Calculated properties

compound, case, method, remark, eQV_zz/h at the ⁵³Cr nucleus [MHz], η_EFG
diamond cubic silicon, "Ga–Cr defect pair (Ga_Si–Cr_i), charge 0, spin 5/2, about C3v symmetry, nucleus: Cr with 9 Si at 2.50 to 2.76 Å and 1 Ga at 2.51 Å, part of the defect and with the most spin", hybrid DFT (HSE06), not checked against measurements, 3.07, 0.00